DFT results

formula & space group & case & theory & remark & result \\
\hline
B2 IrAl & Pm-3m & W substituting for Ir, 1 in 16 & MS-B86bl & doubtful: a missing or small moment may come from starting with too little spin, or none & DOS within ~0.4 eV of E$_F$ 0.269 states/eV per atom \\
Pt3B & P6322 & - & rSCAN & - & DOS within ~0.4 eV of E$_F$ 0.384 states/eV per atom \\
Sc3Rh2In3 & P-62m & Sn substituting for In, 1 in 9 & r2SCAN+SOC & - & DOS within ~0.4 eV of E$_F$ 0.574 states/eV per atom \\
YIr4B4 & P42/n & O substituting for B, 1 in 16 & r2SCAN meta-GGA & - & DOS within ~0.4 eV of E$_F$ 0.325 states/eV per atom \\
delta-AuSn & P63/mmc & Zr substituting for Sn, 1 in 16 & r2SCAN meta-GGA & - & DOS within ~0.4 eV of E$_F$ 0.400 states/eV per atom \\
1T-VS$_2$ & No. 164 & tantalum incorporated on the vanadium sublattice, 1 out of 9 & rVV10 & - & DOS within ~0.4 eV of E$_F$ 0.649 states/eV per atom; spin polarisation of the electronic states near the Fermi level 12.37 %; net magnetic moment of the simulation cell (spin only) 5.142 μ_B; maximum local spin moment 0.686 μ_B \\
Mg$_5$RhCu$_4$ & No. 123 & aluminum incorporated on the magnesium sublattice (site 2 of 3), 1 out of 20 & r2SCAN meta-GGA & - & DOS within ~0.4 eV of E$_F$ 0.303 states/eV per atom \\
Sc$_2$CS & No. 194 & antimony incorporated on the sulfur sublattice, 1 out of 8 & r2SCAN meta-GGA & - & DOS within ~0.4 eV of E$_F$ 0.108 states/eV per atom \\
Ti$_6$CON & No. 102 & - & r2SCAN meta-GGA & - & DOS within ~0.4 eV of E$_F$ 0.483 states/eV per atom; polycrystalline shear modulus in the Voigt-Reuss-Hill approximation 104.7 GPa; E$_{VRH}$ 267.9 GPa; Poisson's ratio (Voigt–Reuss–Hill average) 0.279 \\
NiCo$_2$Ge$_2$ & No. 187 & - & r2SCAN meta-GGA & not the ground state & DOS within ~0.4 eV of E$_F$ 0.663 states/eV per atom; spin polarisation of the electronic states near the Fermi level -42.36 %; maximum local spin moment 1.347 μ_B \\
In$_2$Al$_2$P$_3$Sb & No. 8 & - & optB88-vdW & - & DOS within ~0.4 eV of E$_F$ 0.089 states/eV per atom \\
Zr$_3$Pt$_5$ & No. 123 & yttrium incorporated on the zirconium sublattice (14-fold site), 1 out of 12 & r2SCAN meta-GGA & - & DOS within ~0.4 eV of E$_F$ 0.443 states/eV per atom \\
Zr2TiCo2Si3 & Cmc21 & - & BEEF-vdW & - & DOS within ~0.4 eV of E$_F$ 0.798 states/eV per atom \\
AlB2-type YSi$_2$ & - & - & r2SCAN-L & - & DOS within ~0.4 eV of E$_F$ 0.526 states/eV per atom \\
Rh$_2$CuAl$_8$ & No. 12 & - & r2SCAN+rVV10+SOC & - & DOS within ~0.4 eV of E$_F$ 0.277 states/eV per atom \\
Fe$_6$CoNi$_5$ & No. 123 & iridium incorporated on the cobalt sublattice, 1 out of 4 & r2SCAN meta-GGA & - & DOS within ~0.4 eV of E$_F$ 0.721 states/eV per atom; spin polarisation of the electronic states near the Fermi level -61.42 %; net magnetic moment of the simulation cell (spin only) 88.02 μ_B; maximum local spin moment 2.989 μ_B \\